First-principles data

At the r2SCAN+rVV10 level, the initially bare GaAs(110) surface at HCl coverage of 2.2 nm⁻² (1.35 nm² cell) (remark: from a provisional projection) shows a mean ICOHP of the intact back bonds to As before the modification (surface Ga bonded to 1 Cl of the added atoms) of -5.45 eV and a mean ICOHP of the intact back bonds to As after the modification (surface Ga bonded to 1 Cl of the added atoms) of -4.88 eV.